According to WC, the (11-20) surface of GaAlNP (R3m) (3.5 Å film) has an ionisation energy of 5.89 eV. At the PW91 level, Hf2S (P63/mmc) shows an electronic DOS in a window of about ±0.4 eV centered on the Fermi energy of 0.423 states/eV per atom. According to GGA-PBE, ordered Sn0.125Ge0.625Si0.25 (P3m1) has an a-axis lattice constant of 4.097 Å and a unit-cell parameter c of 13.45 Å. According to GGA-PBE, the (110) surface of Fe2CoNiB2 (Fmm2) (3.6 Å film) has an electronic DOS in a window of about ±0.2 eV centered on the Fermi energy of 0.858 states/eV per atom, a spin polarization near the Fermi level of -48.38 % and a highest spin moment of any atom of 2.613 μ_B.